{"compound": "PtAl4Ga", "space_group": "P4/mmm", "method": "PET-OMat-S (machine-learned potential)", "bulk modulus [GPa]": 88}
{"compound": "Al6AsP5", "space_group": "Cm", "system": "+2% [001] uniaxial strain", "method": "GGA-PBEsol", "volume [Å³/atom]": 21}
{"compound": "CsRbH2Cl4", "space_group": "I422", "system": "under 1 GPa pressure", "method": "mBJ", "remark": "doubtful", "hole mass (harmonic mean over directions) [m_e]": 2.165}
{"compound": "SbInO3", "space_group": "Pnma", "method": "HSE06", "theoretical band gap [eV]": 2.9}